We ran r2SCAN meta-GGA on A15 Nb3Si [Pm-3n] and found that its middle principal plasma frequency normalised by the highest is 1, its flat-surface absorptance averaged over the solar spectrum is 37 %, its T_vis (daylight, 10 nm thick film) is 17 %, its plasmonic quality factor −ε_1/ε_2 at 633 nm is 0.00, its optical reflectivity at a wavelength of 633 nm is 56 % and its reflectivity difference ΔR between polarisations at λ = 633 nm is 0 points. We ran r2SCAN meta-GGA on tetragonal Ga8RuU2 [P4/mmm] and found that its middle principal plasma frequency normalised by the highest is 1, its flat-surface absorptance averaged over the solar spectrum is 42 %, its T_vis (daylight, 200 nm thick film) is 0.00 %, its plasmonic quality factor −ε_1/ε_2 at 555 nm is 0.00, its optical reflectivity at a wavelength of 555 nm is 55 % and its reflectivity difference ΔR between polarisations at λ = 555 nm is 2 points. We ran r2SCAN meta-GGA on orthorhombic WTa3Te2S6 [Imm2] and found that its middle principal plasma frequency normalised by the highest is 0.85, its flat-surface absorptance averaged over the solar spectrum is 67 %, its plasmonic quality factor −ε_1/ε_2 at 1550 nm is 0.00, its optical reflectivity at a wavelength of 1550 nm is 48 % and its reflectivity difference ΔR between polarisations at λ = 1550 nm is 18 points. When D019 SnFe3 is calculated with r2SCAN meta-GGA, the middle principal plasma frequency normalised by the highest is 0.88, the flat-surface absorptance averaged over the solar spectrum is 40 %, the plasmonic quality factor −ε_1/ε_2 at 1064 nm is 0.78, the optical reflectivity at a wavelength of 1064 nm is 72 % and the reflectivity difference ΔR between polarisations at λ = 1064 nm is 4 points. When orthorhombic praseodymium monosilicide (PrSi) [Pnma] is calculated with r2SCAN meta-GGA, the middle principal plasma frequency normalised by the highest is 0.59, the flat-surface absorptance averaged over the solar spectrum is 53 %, the T_vis (daylight, 10 nm thick film) is 27 %, the plasmonic quality factor −ε_1/ε_2 at 633 nm is 0.00, the optical reflectivity at a wavelength of 633 nm is 44 % and the reflectivity difference ΔR between polarisations at λ = 633 nm is 2 points. When rhombohedral Bi3GeSe6 [R3] is calculated with r2SCAN meta-GGA, the middle principal plasma frequency normalised by the highest is 1, the flat-surface absorptance averaged over the solar spectrum is 55 %, the plasmonic quality factor −ε_1/ε_2 at 1064 nm is 0.00, the optical reflectivity at a wavelength of 1064 nm is 39 % and the reflectivity difference ΔR between polarisations at λ = 1064 nm is 2 points. We ran r2SCAN meta-GGA on tetragonal GaFeTa4 [P4/mcc] and found that its middle principal plasma frequency normalised by the highest is 0.88, its flat-surface absorptance averaged over the solar spectrum is 43 %, its T_vis (daylight, 10 nm thick film) is 17.5 %, its plasmonic quality factor −ε_1/ε_2 at 555 nm is 0.00, its optical reflectivity at a wavelength of 555 nm is 55 % and its reflectivity difference ΔR between polarisations at λ = 555 nm is 0 points. We ran r2SCAN meta-GGA on hexagonal CoFe3Nb2 [P63/mmc] and found that its middle principal plasma frequency normalised by the highest is 0.82, its flat-surface absorptance averaged over the solar spectrum is 38 %, its T_vis (daylight, 10 nm thick film) is 15 %, its plasmonic quality factor −ε_1/ε_2 at 633 nm is 0.02, its optical reflectivity at a wavelength of 633 nm is 62 % and its reflectivity difference ΔR between polarisations at λ = 633 nm is 1 points. When trigonal Sc6O [P-31m] is calculated with r2SCAN+rVV10, the middle principal plasma frequency normalised by the highest is 0.83, the flat-surface absorptance averaged over the solar spectrum is 48 %, the T_vis (daylight, 10 nm thick film) is 27 %, the plasmonic quality factor −ε_1/ε_2 at 633 nm is 0.00, the optical reflectivity at a wavelength of 633 nm is 50 % and the reflectivity difference ΔR between polarisations at λ = 633 nm is 3 points. When orthorhombic ordered HoGe0.25Si0.75 [Pmm2] is calculated with r2SCAN meta-GGA, the middle principal plasma frequency normalised by the highest is 0.50, the flat-surface absorptance averaged over the solar spectrum is 52 %, the T_vis (daylight, 10 nm thick film) is 31 %, the plasmonic quality factor −ε_1/ε_2 at 633 nm is 0.00, the optical reflectivity at a wavelength of 633 nm is 42 % and the reflectivity difference ΔR between polarisations at λ = 633 nm is 9 points. When tetragonal Bi5In4Ba5 [P4nc] is calculated with r2SCAN+rVV10, the middle principal plasma frequency normalised by the highest is 0.97, the flat-surface absorptance averaged over the solar spectrum is 53 %, the T_vis (daylight, 10 nm thick film) is 26 %, the plasmonic quality factor −ε_1/ε_2 at 1550 nm is 0.00, the optical reflectivity at a wavelength of 1550 nm is 43 % and the reflectivity difference ΔR between polarisations at λ = 1550 nm is 3 points. When 1T-iridium ditelluride is calculated with r2SCAN meta-GGA, the middle principal plasma frequency normalised by the highest is 1, the flat-surface absorptance averaged over the solar spectrum is 46 %, the T_vis (daylight, 10 nm thick film) is 28 %, the plasmonic quality factor −ε_1/ε_2 at 633 nm is 0.00, the optical reflectivity at a wavelength of 633 nm is 44 % and the reflectivity difference ΔR between polarisations at λ = 633 nm is 5 points. We ran r2SCAN+rVV10 on hexagonal InCuPr [P-62m] and found that its middle principal plasma frequency normalised by the highest is 0.62, its flat-surface absorptance averaged over the solar spectrum is 44 %, its T_vis (daylight, 200 nm thick film) is 0.00 %, its plasmonic quality factor −ε_1/ε_2 at 555 nm is 0.00, its optical reflectivity at a wavelength of 555 nm is 54 % and its reflectivity difference ΔR between polarisations at λ = 555 nm is 7 points. We ran r2SCAN+rVV10 on tetragonal AlFeMn [P4/nmm] and found that its middle principal plasma frequency normalised by the highest is 1, its flat-surface absorptance averaged over the solar spectrum is 41 %, its T_vis (daylight, 10 nm thick film) is 26 %, its plasmonic quality factor −ε_1/ε_2 at 633 nm is 0.20, its optical reflectivity at a wavelength of 633 nm is 58 % and its reflectivity difference ΔR between polarisations at λ = 633 nm is 11 points. When triclinic Zr5C4 [P-1] is calculated with r2SCAN meta-GGA, the middle principal plasma frequency normalised by the highest is 0.88, the flat-surface absorptance averaged over the solar spectrum is 53 %, the T_vis (daylight, 10 nm thick film) is 30 %, the plasmonic quality factor −ε_1/ε_2 at 633 nm is 0.00, the optical reflectivity at a wavelength of 633 nm is 43 % and the reflectivity difference ΔR between polarisations at λ = 633 nm is 3 points. We ran r2SCAN+rVV10 on rhombohedral Ni3Co4 [R-3m] and found that its middle principal plasma frequency normalised by the highest is 1, its flat-surface absorptance averaged over the solar spectrum is 28 %, its plasmonic quality factor −ε_1/ε_2 at 800 nm is 0.63, its optical reflectivity at a wavelength of 800 nm is 71 % and its reflectivity difference ΔR between polarisations at λ = 800 nm is 3 points. When monoclinic Zn2Y3Pr [P21/m] is calculated with r2SCAN meta-GGA, the middle principal plasma frequency normalised by the highest is 0.86, the flat-surface absorptance averaged over the solar spectrum is 42 %, the T_vis (daylight, 10 nm thick film) is 29 %, the plasmonic quality factor −ε_1/ε_2 at 633 nm is 0.25, the optical reflectivity at a wavelength of 633 nm is 58 % and the reflectivity difference ΔR between polarisations at λ = 633 nm is 15 points. We ran r2SCAN meta-GGA on orthorhombic Bi2CuPd5 [Pmma] and found that its middle principal plasma frequency normalised by the highest is 0.86, its flat-surface absorptance averaged over the solar spectrum is 38 %, its T_vis (daylight, 200 nm thick film) is 0.00 %, its plasmonic quality factor −ε_1/ε_2 at 555 nm is 0.22, its optical reflectivity at a wavelength of 555 nm is 57 % and its reflectivity difference ΔR between polarisations at λ = 555 nm is 5 points. We ran r2SCAN meta-GGA on tetragonal Zr3Te2 [I4/mmm] and found that its middle principal plasma frequency normalised by the highest is 1, its flat-surface absorptance averaged over the solar spectrum is 58 %, its plasmonic quality factor −ε_1/ε_2 at 1550 nm is 0.00, its optical reflectivity at a wavelength of 1550 nm is 50 % and its reflectivity difference ΔR between polarisations at λ = 1550 nm is 11 points. When Cu2HgGeTe4 [I-4] is calculated with r2SCAN meta-GGA (remark: only rough, in a semimetal), the middle principal plasma frequency normalised by the highest is 0.99. We ran r2SCAN meta-GGA on Co2TaAl [Fm-3m] and found that its middle principal plasma frequency normalised by the highest is 1, its flat-surface absorptance averaged over the solar spectrum is 54 %, its T_vis (daylight, 10 nm thick film) is 20 %, its plasmonic quality factor −ε_1/ε_2 at 633 nm is 0.00, its optical reflectivity at a wavelength of 633 nm is 44 % and its reflectivity difference ΔR between polarisations at λ = 633 nm is 0 points. When hexagonal InPtSc [P-62m] is calculated with r2SCAN meta-GGA, the middle principal plasma frequency normalised by the highest is 0.62, the flat-surface absorptance averaged over the solar spectrum is 46 %, the T_vis (daylight, 10 nm thick film) is 22 %, the plasmonic quality factor −ε_1/ε_2 at 633 nm is 0.00, the optical reflectivity at a wavelength of 633 nm is 55 % and the reflectivity difference ΔR between polarisations at λ = 633 nm is 4 points. When SrCuBi [P63/mmc] is calculated with r2SCAN+rVV10 (remark: only rough, in a semimetal), the middle principal plasma frequency normalised by the highest is 1. When tetragonal IrHoSi3 [I4mm] is calculated with r2SCAN meta-GGA, the middle principal plasma frequency normalised by the highest is 1, the flat-surface absorptance averaged over the solar spectrum is 44 %, the T_vis (daylight, 200 nm thick film) is 0.00 %, the plasmonic quality factor −ε_1/ε_2 at 555 nm is 0.00, the optical reflectivity at a wavelength of 555 nm is 54 % and the reflectivity difference ΔR between polarisations at λ = 555 nm is 15 points. When hexagonal tantalum diboride is calculated with r2SCAN meta-GGA, the middle principal plasma frequency normalised by the highest is 0.96, the flat-surface absorptance averaged over the solar spectrum is 22 %, the T_vis (daylight, 10 nm thick film) is 22 %, the plasmonic quality factor −ε_1/ε_2 at 633 nm is 0.84, the optical reflectivity at a wavelength of 633 nm is 71 % and the reflectivity difference ΔR between polarisations at λ = 633 nm is 6 points. When TiTaSi [Fmmm] is calculated with r2SCAN meta-GGA, the middle principal plasma frequency normalised by the highest is 0.60, the flat-surface absorptance averaged over the solar spectrum is 44 %, the T_vis (daylight, 200 nm thick film) is 0.00 %, the plasmonic quality factor −ε_1/ε_2 at 555 nm is 0.00, the optical reflectivity at a wavelength of 555 nm is 53 % and the reflectivity difference ΔR between polarisations at λ = 555 nm is 11 points. When HfCu [Cmcm] is calculated with r2SCAN meta-GGA, the middle principal plasma frequency normalised by the highest is 0.98, the flat-surface absorptance averaged over the solar spectrum is 40 %, the plasmonic quality factor −ε_1/ε_2 at 1064 nm is 0.26, the optical reflectivity at a wavelength of 1064 nm is 65 % and the reflectivity difference ΔR between polarisations at λ = 1064 nm is 6 points. We ran r2SCAN+rVV10 on monoclinic Nb5Ta6 [C2/m] and found that its middle principal plasma frequency normalised by the highest is 0.96, its flat-surface absorptance averaged over the solar spectrum is 31 %, its T_vis (daylight, 10 nm thick film) is 33 %, its plasmonic quality factor −ε_1/ε_2 at 633 nm is 0.33, its optical reflectivity at a wavelength of 633 nm is 51 % and its reflectivity difference ΔR between polarisations at λ = 633 nm is 3 points. When trigonal InMgLi [P3m1] is calculated with r2SCAN meta-GGA, the middle principal plasma frequency normalised by the highest is 0.65, the flat-surface absorptance averaged over the solar spectrum is 30 %, the T_vis (daylight, 10 nm thick film) is 11 %, the plasmonic quality factor −ε_1/ε_2 at 633 nm is 0.00, the optical reflectivity at a wavelength of 633 nm is 63 % and the reflectivity difference ΔR between polarisations at λ = 633 nm is 13 points. When tetragonal Sn2Cu2Y [P4/nmm] is calculated with r2SCAN meta-GGA, the middle principal plasma frequency normalised by the highest is 1, the flat-surface absorptance averaged over the solar spectrum is 41 %, the T_vis (daylight, 200 nm thick film) is 0.00 %, the plasmonic quality factor −ε_1/ε_2 at 555 nm is 0.08, the optical reflectivity at a wavelength of 555 nm is 57 % and the reflectivity difference ΔR between polarisations at λ = 555 nm is 4 points. We ran r2SCAN+rVV10 on hexagonal InMgSc [P63/mmc] and found that its middle principal plasma frequency normalised by the highest is 0.75, its flat-surface absorptance averaged over the solar spectrum is 44 %, its T_vis (daylight, 200 nm thick film) is 0.00 %, its plasmonic quality factor −ε_1/ε_2 at 555 nm is 0.00, its optical reflectivity at a wavelength of 555 nm is 53 % and its reflectivity difference ΔR between polarisations at λ = 555 nm is 0 points. We ran r2SCAN meta-GGA on orthorhombic Ca3LiSb [Cmcm] and found that its middle principal plasma frequency normalised by the highest is 0.99, its flat-surface absorptance averaged over the solar spectrum is 51 %, its T_vis (daylight, 200 nm thick film) is 0.00 %, its plasmonic quality factor −ε_1/ε_2 at 555 nm is 0.22, its optical reflectivity at a wavelength of 555 nm is 39 % and its reflectivity difference ΔR between polarisations at λ = 555 nm is 26 points.